Simulation summary

crystal & case & method & remark & result \\
\hline
Zr at the Rh(111)‖3C-SiC(111) coincidence interface, SiC being Si-terminated & substituting on the most compressed Rh site, one solute atom per 0.75 nm², matched at 4:3 surface cells, rotated by 30°, SiC strained by 0.7% and 0.7% & r2SCAN meta-GGA & not checked against measurements; an idealized interface, with no sites tried inside the SiC & solute binding energy relative to a substitutional site in bulk Rh, negative if bound -0.13 eV \\
Cr at the Σ5 (001) twist grain boundary in fcc Rh & substituting on the most open Rh site, one solute atom per 0.72 nm² & r2SCAN meta-GGA & this method missed its lab check & solute binding energy relative to a substitutional site in bulk Rh, negative if bound 0.10 eV \\
Ni at the Rh(111)/bcc Ta(110) coincidence interface & one solute atom per 0.75 nm², matched at 6:5 surface cells, rotated by 19.5°, Ta strained by -0.4% and -2.4% & DFT (PBEsol) & not checked against measurements; an idealized interface, with no sites tried inside the Ta & E_seg,min (from a bulk Rh substitutional site, negative if bound) -0.10 eV \\
P at the Rh(111)/Ti(0001) coincidence interface & substituting on the most compressed Rh site, one solute atom per 1.00 nm², matched at 16:13 surface cells, rotated by 13.9°, Ti strained by 1.6% and 1.6% & r2SCAN meta-GGA & not checked against measurements; an idealized interface, with no sites tried inside the Ti & solute binding energy relative to a substitutional site in bulk Rh, negative if bound -0.23 eV \\
In at the coincidence interface of Rh(111) with O-terminated α-quartz SiO2(0001) & substituting on the most open Rh site, one solute atom per 0.81 nm², matched at 13:4 surface cells, rotated by 13.9°, SiO2 strained by -1.5% and -1.5% & r2SCAN meta-GGA & not checked against measurements; an idealized interface, with no sites tried inside the SiO2 & solute binding energy relative to a substitutional site in bulk Rh, negative if bound -1.05 eV \\
Mo at the coincidence interface of Rh(111) with Ta-terminated WC-type TaN(0001) & substituting for Rh 3.3 Å from the interface plane, one solute atom per 1.00 nm², matched at 16:13 surface cells, rotated by 13.9°, TaN strained by 1.5% and 1.5% & r2SCAN meta-GGA & not checked against measurements; an idealized interface, with no sites tried inside the TaN & solute binding energy relative to a substitutional site in bulk Rh, negative if bound 0.25 eV \\
Nb at the Rh/β-Si3N4 coincidence phase boundary, (111) plane of Rh against (0001) plane of β-Si3N4 & one solute atom per 1.56 nm², matched at 25:3 surface cells, rotated by 30°, Si3N4 strained by 2% and 2% & DFT (PBEsol) & not checked against measurements; an idealized interface, with no sites tried inside the Si3N4 & E_seg,min (from a bulk Rh substitutional site, negative if bound) -0.52 eV \\
interfacial Ru in the Rh(111)/N-TiN(111) coincidence interface (N-terminated TiN) & one solute atom per 1.00 nm², matched at 16:13 surface cells, rotated by 13.9°, TiN strained by -0.4% and -0.4% & DFT (PBEsol) & not checked against measurements; an idealized interface, with no sites tried inside the TiN & E_seg,min (from a bulk Rh substitutional site, negative if bound) -0.12 eV \\